DFT results

an isolated pair of neutral Cl and V atoms, lowest electronic state found, relative to the separate atoms
functional: scalar-relativistic MP2
remark: not checked against measurements
interaction energy (1.2 Å apart): 28.36 eV
interaction energy (1.3 Å apart): 17.25 eV
interaction energy (1.4 Å apart): 9.932 eV

Si$_2$W [I4/mmm], [100](001) slip, between atomic planes 1.32 Å apart
functional: LDA on r2SCAN geometries
remark: not checked against measurements
unstable stacking fault energy (relaxed only along the normal): 3416 mJ/m²

TS for the abstraction MoOCl$_4$ + CH$_3$ → MoOCl$_3$ + CH$_3$Cl in the gas phase, doublet path
functional: ωB97X-D3(BJ)
Mo-Cl distance (breaking bond): 2.26 Å
Mo-Cl Mayer bond order (breaking bond): 1.09
C-Cl distance (forming bond): 3.01 Å
C-Cl Mayer bond order (forming bond): 0.05

a-Si$_3$N$_4$ with 4.3 NH$_2$/nm² and 4.3 NH/nm², reaction Mo(CO)6 → Mo(CO)5* + CO, 1.16 nm² cell, gas at 10 Pa
functional: transition-state theory on optB88-vdW//r2SCAN+rVV10
remark: not checked against measurements; its edge-sharing tetrahedra may be unusually reactive; one patch of a glass that a learned potential made; the slab has a lower form
Arrhenius activation energy of desorption of the gaseous product (250 °C): 0.28 eV
log10 of the rate constant of desorption of the gaseous product in s⁻¹ (250 °C): 11.7

InP [P6$_3$mc], extrinsic-type stacking fault on the (0001) plane
functional: LDA on r2SCAN geometries
remark: not checked against measurements
fault energy: -37.7 mJ/m²

beta-Ga$_2$O$_3$ [C2/m], point defect C$_\text{i}$, net spin 1 μB at charge +1 and 0 μB at charge 0, in a metastable form at charge +1
functional: HISS
remark: one charge is never the lowest (negative U); this method missed its lab check
transition level above valence band (+1/0): 3.42 eV
transition level below conduction band (+1/0): 1.97 eV

H at the symmetric (10$\bar{1}$3)[1$\bar{2}$10] tilt GB in Ru (hcp), interstitial, 2.25 solute atoms per nm²
functional: LAK + Landauer transport
remark: the same calculation in r2SCAN missed its lab check on pure metals' clean boundaries; may not be converged
specific resistance added to the clean boundary's: 0.011 fΩ m²
specific resistance: 0.330 fΩ m²
mean electron reflection probability: 36.8 %
Landauer conductance per area: 1.115 ×10¹⁵ S/m²

anion dissociation (TaF$_4$(NCO)⁻ → TaF$_3$(NCO) + F⁻, gas phase)
functional: ωB97M-V//ωB97X-D3(BJ)
remark: not checked against measurements
dissociation energy at 0 K: 4.07 eV

Mg/graphene (single adatom)
functional: rev-vdW-DF2
remark: the same calculation in r2SCAN+rVV10 missed its lab check on barriers
hopping diffusion barrier in the easiest direction: 0.002 eV

4H-CSi, point defect Mo$_\text{Si}$, 4H polytype, quasi-cubic (k) Si site, neutral, 2 unpaired electrons, 1e20 defects/cm³
functional: r2SCAN + T-matrix and Boltzmann transport
remark: this method missed its lab check; leaves out scattering by the defect's spin or reorientation
mean phonon-defect scattering rate from the mass change alone (2 THz): 0.50 ns⁻¹
mean phonon-defect scattering rate from the mass change alone (3 THz): 3.5 ns⁻¹
mean phonon-defect scattering rate from the mass change alone (4 THz): 19 ns⁻¹
mean phonon-defect scattering rate from the mass change alone (6 THz): 330 ns⁻¹
mean phonon-defect scattering rate from the mass change alone (8 THz): 92 ns⁻¹
mean phonon-defect scattering rate from the mass change alone (12 THz): 60 ns⁻¹

O solute atom at the [001] symmetric tilt Σ5 (310) grain boundary in face-centred cubic Cu, one solute atom per 0.81 nm²
functional: DFT-PBEsol
remark: the same calculation in r2SCAN missed its lab check
segregation energy from an interstitial site in bulk Cu (negative if bound) (most stable site): -1.04 eV

unrelaxed (coherent) Si$_{0.75}$Ge$_{0.25}$(001)-(2×1) layer with the in-plane lattice of Si, −1.0% strain, Cl-terminated surface, reaction H(g) + Cl* → HCl(g) (abstraction by a radical) at a surface Si atom, 2.36 nm² cell
functional: HSE06-D3(BJ)//r2SCAN+rVV10 with a ωB97M-V cluster correction
remark: r2SCAN+rVV10 missed its lab check on barriers; one random arrangement of the alloy
activation barrier (from the adsorbed state): 0.52 eV
transition-state energy (relative to the separated reactants): 0.53 eV
reverse barrier (from the adsorbed products): 1.09 eV
overall barrier (largest rise from any state to a later one, desorption included): 0.53 eV